Computed values

| Compound | Symmetry | Method | Largest screened d-shell local moment in the paramagnetic phase [Bohr magnetons] | Maximum equal-time d-shell moment [Bohr magnetons] |
|---|---|---|---|---|
| Fe5Ga | P-3m1 | PBEsol+DMFT | 2.289 | 2.594 |